Crystal & Space group & Case & Method & Outer atoms move out from slab middle (Fe) [Å] \\
\hline
Zr$_2$VFe$_3$ (10$\bar{1}$1) surface & #166 & terminated by half a layer of Fe, with Zr beneath & r2SCAN meta-GGA & -0.26 \\